DFT results

* AuBiO2 (space group P21/m, No. 11): rev-vdW-DF2 reciprocal of the direction-averaged inverse hole effective mass 0.904 m_e, G_VRH 20.53 GPa, E_VRH 55.85 GPa, ν_H 0.360
* Mg2Zn4Se5Te (space group Cm, No. 8), under biaxial strain of -1% in the (100) plane: r²SCAN reciprocal of the direction-averaged inverse hole effective mass 0.382 m_e, E_strain 1.856 meV atom⁻¹, avg. in-plane stress (+ = tension) -1.138 GPa
* Ag3AuIn8 (space group I4/m, No. 87): DFT-LDA (remark: doubtful) DOS within ~0.4 eV of E_F 0.360 states/eV per atom
* Ag3GeF7 (space group R3m, No. 160): r²SCAN (remark: doubtful) reciprocal of the direction-averaged inverse hole effective mass 3.552 m_e
* In4NP2Sb (space group P3m1, No. 156), P3m1 configuration, 20% heteroatomic pairs: GGA-PBEsol DOS within ~0.4 eV of E_F 0.149 states/eV per atom, E − E(P3m1 order, 40% unlike pairs) -0.656 meV atom⁻¹
* CsInSe (space group P4/nmm, No. 129): SCAN ΔH_f -0.71 eV/atom
* CuAu-ordered CuInS2, +1% [110] uniaxial strain, lateral dimensions fixed: rMS-RPBEl E_strain 0.189 meV atom⁻¹, uniaxial stress (tension positive) 0.922 GPa
* Bi2InS4I (space group C2/m, No. 12), under biaxial strain of +1.5% in the (001) plane: r²SCAN atomic volume 28.3 Å³ per atom